First-principles data

| formula | case | functional | remark | transition level above valence band of GaN (+3/+2) [eV] |
|---|---|---|---|---|
| a Ga vacancy near the interface of Al2O3 on GaN(0001) | 4.2 Å into the GaN from interface 2, the N face, (000-1), of GaN against Al2O3, at a site bonded to 4 N | HISS | one site in one model; a metastable level in HSE06; the defect moves or rebonds away from this site; includes a wider rearrangement of the stack; not converged with the cell's size; the same calculation in HSE06 missed its lab check | 1.56 |